glassy tungsten-nickel-nitrogen (49 at.% W, 30 at.% Ni and 21 at.% N) | DFT-r2SCAN (remark: a learned potential made the glass; this method failed its lab check) | total thermal conductivity (600 K): 8.69 W/(m K)
amorphous titanium-aluminum-phosphorus (65 at.% Ti, 17 at.% Al and 18 at.% P) | DFT-r2SCAN (remark: a learned potential made the glass; this method failed its lab check) | total thermal conductivity (600 K): 8.02 W/(m K)
amorphous tungsten-titanium-aluminum (63 at.% W, 19 at.% Ti and 18 at.% Al) | DFT-r2SCAN (remark: a learned potential made the glass; some cells are partly ordered; this method failed its lab check) | total thermal conductivity (600 K): 9.51 W/(m K)
glassy W7N3 | DFT-r2SCAN (remark: a learned potential made the glass; this method failed its lab check) | total thermal conductivity (100 K): 1.66 W/(m K) | total thermal conductivity (150 K): 2.33 W/(m K) | total thermal conductivity (200 K): 2.97 W/(m K) | total thermal conductivity (250 K): 3.61 W/(m K) | total thermal conductivity (400 K): 5.56 W/(m K) | total thermal conductivity (500 K): 6.88 W/(m K)
glassy nickel-silicon-nitrogen (51 at.% Ni, 21 at.% Si and 28 at.% N) | DFT-r2SCAN (remark: a learned potential made the glass; the alloy has partly unmixed; this method failed its lab check) | total thermal conductivity (600 K): 5.92 W/(m K)
glassy tungsten-aluminum-iridium-nitrogen (41 at.% W, 13 at.% Al, 13 at.% Ir and 33 at.% N) | DFT-r2SCAN (remark: a learned potential made the glass; this method failed its lab check) | total thermal conductivity (100 K): 1.06 W/(m K) | total thermal conductivity (150 K): 1.48 W/(m K) | total thermal conductivity (200 K): 1.88 W/(m K) | total thermal conductivity (250 K): 2.27 W/(m K) | total thermal conductivity (400 K): 3.41 W/(m K) | total thermal conductivity (500 K): 4.19 W/(m K)
amorphous Ni50W38B12 | DFT-r2SCAN (remark: a learned potential made the glass; this method failed its lab check) | total thermal conductivity (600 K): 10.8 W/(m K)
amorphous W35Ni25P25B15 | DFT-r2SCAN (remark: a learned potential made the glass; this method failed its lab check) | total thermal conductivity (100 K): 1.47 W/(m K) | total thermal conductivity (150 K): 2.07 W/(m K) | total thermal conductivity (200 K): 2.64 W/(m K) | total thermal conductivity (250 K): 3.20 W/(m K) | total thermal conductivity (400 K): 4.90 W/(m K) | total thermal conductivity (500 K): 6.07 W/(m K)